[LDA on r²SCAN+rVV10 geometries] free-standing (011) slab of polar orthorhombic (Pca21) HfO2 with 6 cation layers, c as polar axis, positive polar surface functionalized with OH⁻ and negative one with H⁺, areal density 1 per 37 Å² each (remark: not checked against measurements): surface formation energy (mean of both faces, relative to the crystal and free H2O at 0 K) = 1.31 J/m², energy measured from the monoclinic (P21/c) bulk and a reservoir of free H2O at 0 K = 555.2 meV per cation, energy of the parent bulk crystal relative to the bulk monoclinic (P21/c) phase = 48.6 meV per cation, reaction energy relative to the bare film per pair of charges added to the surfaces, with uptake of H2O (negative if favorable) = -3.612 eV